{"compound": "(110)-oriented silicon with hydrogen surface termination outside the reaction site", "system": "band of the Si-H stretch of SiH bonded to three Si (2 modes per cell) at the reacting site before the step AsH3(g) → AsH2* + H* (at two bonded surface atoms (bare Si and bare Si)), cell covering 1.3 square nanometres", "method": "r2SCAN+rVV10", "mean length of the stretching bonds [Å]": 1.496, "Cartesian force constant between the bond's two atoms (along the bond) [eV/Å²]": 15.7}
{"compound": "adsorbate-free β-Si3N4(0001) surface", "system": "band of the antisymmetric C-H stretch of CH3 bonded to N (mixed with the symmetric C-H stretch of CH3 bonded to C; the lower in wavenumber of 2 such; 2 modes per cell) at the reacting site after the step Hf(NEtMe)4 → Hf(NEtMe)3* + NEtMe*, cell covering 1.5 square nanometres", "method": "PBEsol", "remark": "the product may have lower forms", "mean length of the stretching bonds [Å]": 1.109}